Calculated properties

At the LAK on r²SCAN geometries level, an O atom (bonded to 3 In and 1 Ga; 3.22 Å from the defect) at interstitial H (charge -1; as H on metal; nearest metals Zn at 1.7 Å, In at 1.8 Å, Zn at 2.9 Å, Ga at 3.2 Å and In at 3.4 Å) in amorphous InGaZnO4 quenched at 270 K/ps (remark: such values missed their lab check; a learned potential made the glass; usually not the lowest form at this charge; includes a lasting rearrangement of the glass) shows a quadrupole coupling C_Q of ¹⁷O of 2.88 MHz.

At the HSE06 on r²SCAN geometries level, an O atom (bonded to 1 In and 3 Ga at 1.89 to 2.20 Å) in amorphous In-Ga oxide (In:Ga = 1:1) (defect-free, quenched sample 3) (remark: such values missed their lab check; a learned potential made the glass; the sign means little, as η is near 1) shows a quadrupole coupling C_Q of ¹⁷O of -2.25 MHz.